## Co3 Zn1 in P-6m2
DFT-r2SCAN results
total magnetic moment per atom: 1.30 μ_B/atom